1. HfCl₂I₂ [P2/c]: r²SCAN+D3(BJ) highest phonon frequency at q = 0 for the cell used in the calculation 297.4 cm^-1
2. ScRhZn₄ [F4̄3m]: DFT (PBEsol) frequency of the lowest Γ-point optical mode (negative values denote imaginary frequencies) 93.83 cm^-1, Δn (n_e − n_o) 0.000